Calculated properties

r2SCAN run on anatase TiO₂, Ar interstitial (Arᵢ) (remark: the guest may have taken a host atom's site) finished: shortest Ar–Ti bond length, q = +2 = 2.40 Å